With MS1, we obtain for ordered Mg0.2Hg0.8Se0.4S0.4Te0.2 [C2] (remark: doubtful: it includes the strain energy of another functional's geometry) a mixing energy relative to MgHg4S4Te and MgHg4Se4Te in the I-4m2 structure of -11.92 meV atom⁻¹.